Calculations on trigonal ordered Cd0.5Hg0.5MnTe2 (P3m1, #156) with GGA-PBEsol (remark: not the ground state) yield a formation energy from the elements of -0.05 eV atom⁻¹.